According to r²SCAN0, cubic BaTiO3 (Pm-3m) has a calculated smallest direct gap of 4.273 eV. As measured, it has a band gap of 3.41 eV (thermal gap from high-temperature equilibrium conductivity (above 600 C), conductivity minimum vs PO2).
At the LDA level, AgAuHgSiS4 (I-4) shows a formation energy of -0.34 eV per atom.